## CH<sub>3</sub>CH* + O* -> CH<sub>2</sub>CH* + OH* on Ru (0001)
r2SCAN+rVV10//rev-vdW-DF2 results
remark: not checked against measurements
Δ<sub>r</sub>E for separately adsorbed species: 0.41 eV

## reaction Mo(PhEt)2* → Mo(PhEt)* + PhEt* on Mo(321), PhEt: ethylbenzene
RPBE//rev-vdW-DF2 results
remark: this method puts whole depositions too far uphill
Δ<sub>r</sub>E for separately adsorbed species: -0.09 eV